Calculated properties

- In4Cl3Br (space group P4/mmm), at 4.5 GPa: DFT-PBEsol volume strain εV -10.84 %